Ga2Si4O11 [P1] by r2SCAN+rVV10 → heat of formation -2.71 eV per atom
La-Au compound La$_2$Au [Pnma] by r2SCAN+D4 → heat of formation -0.62 eV per atom
strontium niobium oxide (Sr$_{14}$Nb$_6$O$_{29}$) [P1] by HSE06 → heat of formation -2.95 eV per atom
Au-Ti-In compound Au$_2$TiIn [Fm$\bar{3}$m] by r2SCAN → heat of formation -0.34 eV per atom